Calculated properties

amorphous SiO$_2$ with 4.1×10¹⁴ OH/cm², reaction SiMe3(NHSiMe3) → hmds* + H* (by N-H scission, opening one of the surface's Si-O bonds; SiMe3(NHSiMe3) = hexamethyldisilazane), 1.45 nm² cell; ωB97M-V//r2SCAN+rVV10 (remark: not checked against measurements; one patch of a glass that a learned potential made; the slab has a lower form); reaction energy (from the separated reactants to the adsorbed products): -0.64 eV
amorphous In-Ga oxide (In:Ga = 3:1), O atom (neighbours Ga at 1.84 Å (which has 3 O), Ga at 1.92 Å (4 O), In at 2.26 Å (6 O); 2.2 Å from the defect) at an O vacancy (charge +1; the missing O was bonded to 1 In and 2 Ga; nearest metals Ga at 1.7 Å, In at 2.1 Å, Ga at 2.1 Å, Ga at 3.2 Å and In at 3.2 Å); LAK on r2SCAN geometries (remark: a learned potential made the glass; this form is never the stable one in HSE06); net s spin on the atom (in its PAW sphere): 0.006 electrons; net p spin on the atom (in its PAW sphere): 0.068 electrons
dissociative electron attachment to gas-phase SiHFCl$_2$ yielding F⁻ and SiHCl$_2$; ωB97M-V//ωB97X-D3(BJ) (remark: not checked against measurements); thermochemical threshold energy at 0 K: 3.33 eV
a 3-atom Mo cluster on monolayer 1T-HfS2; r2SCAN+rVV10 (remark: this method missed its lab check; reactions weren't searched for, so a lower one may exist); energy of a form that breaks surface bonds, relative to the lowest intact form: -1.88 eV
zinc-blende AlAs, interstitial Ni atom; DFT (r2SCAN) (remark: a lower state may be missing); unpaired electrons (charge +1): 1; unpaired electrons (charge 0): 0.0; local moment on the Ni atom (charge +1, in its PAW sphere): 0.61 μB
Si$_2$N$_2$O in the amorphous state, reaction Si-N + H2 → Si-H + H-N of one molecule with one Si-N bond, at one 1.69 Å bond picked as typical, with the attacked Si bonded to 1 O and 3 N, and the leaving N to 3 Si at angles of 90° and 156° to the bond; r2SCAN+rVV10 (remark: a learned potential made the glass); zero-point correction to the energy of the molecule beside the bond before it reacts (relative to the free gas and the empty glass): 0.14 eV
zinc- and zirconium-codoped wurtzite GaN, with 25% and 25% of cation sites occupied, respectively, stress-free, one quasi-random Ga24Zn12Zr12N48 cell; r2SCAN+rVV10; effective coordination number of Ga: 3.9; mean bond length of Ga: 1.954 Å; effective coordination number of Zn: 3.9; mean bond length of Zn: 2.036 Å; effective coordination number of Zr: 3.9; mean bond length of Zr: 2.072 Å
amorphous InGaZnO$_4$ cooled from the melt at 270 K/ps, Ga atom (bonded to 4 O at 1.81 to 1.89 Å), defect-free, quenched sample 8; r2SCAN with semicore states (remark: such values missed their lab check; a learned potential made the glass); quadrupole coupling C_Q of ⁷¹Ga: 16.0 MHz
elementary step star-C4(ads) → CCC(ads) + C(ads) on the Si termination of TaSi$_2$(10$\bar{1}$2), star-C4: three bare carbon atoms around a fourth; harmonic transition-state theory on r2SCAN+rVV10//rev-vdW-DF2 (remark: the same calculation in rev-vdW-DF2 missed its lab check on barriers; the surface itself rearranges; a lower minimum than the products' lies just after the saddle); log10 of the backward rate constant in s⁻¹ (300 °C, per site at unit coverages): 7.1
reaction Mo(N(CH3)2)4* → Mo(CH3NCH2)(N(CH3)2)3* + H* on Mo(110) precovered with 4.6 NH per nm², 1.75 nm² cell; rev-vdW-DF2 (remark: this method missed its lab check on clean surfaces' barriers); activation barrier from the adsorbed reactant: 0.37 eV; energy of the transition state relative to the gas-phase reactant: -2.55 eV; energy of the transition state less that on the clean surface, both relative to the gas: 1.07 eV
bulk LiF (Fm-3m), etch reaction LiF(s) + NMe3(g) → LiF(NMe3)(g); HSE06-D3(BJ)//r2SCAN+rVV10 (remark: only r2SCAN+rVV10 has a lab check's verdict); overall reaction energy per atom removed: 2.22 eV
aqueous cleavage of the Ge-N bond of Ge(OH)3-NHGeH3 (a cluster model of germanium oxynitride) by HF, 3 further explicit waters, etchant at 1 mol/L, associative path; ωB97M-V/C-PCM//B3LYP-D4 (remark: this method missed its lab check); Gibbs energy of the reactant complex relative to the separated reactants (25 °C): 24.1 kJ/mol; Gibbs energy of the first transition state relative to the separated reactants (Ge-F forms, 25 °C): 22.3 kJ/mol; Gibbs energy of the intermediate relative to the separated reactants (adduct, 25 °C): -32.3 kJ/mol; Gibbs energy of the second transition state relative to the separated reactants (Ge-N breaks, 25 °C): 11.1 kJ/mol; Gibbs energy of the product complex relative to the separated reactants (25 °C): -33.1 kJ/mol